DFT results

With a hydrogen-like model (on r2SCAN+rVV10's band mass), we obtain for F$_{\mathrm{i}}$ in Cu$_{2}$MgSnTe$_{4}$ in I$\bar{4}$2m, tetragonal (remark: a hydrogen-like estimate) an acceptor energy level E$_{A}$ measured from the top of the valence band of 0.06 eV and a deepest defect transition level, from the nearer of the VBM and CBM of 0.06 eV.